DFT results

Sb$_{3}$GaSe$_{3}$STe$_{2}$ in Cm
functional: PET-OMAD-S+D3(BJ) (machine-learned potential)
remark: doubtful: the cells may differ in a second way, such as a distortion that only some of them made, so their differences needn't come from the stated change
mixing energy relative to Sb$_{3}$GaSe$_{4}$Te$_{2}$ and Sb$_{3}$GaS$_{4}$Te$_{2}$ in the Cm structure: 11.02 meV/atom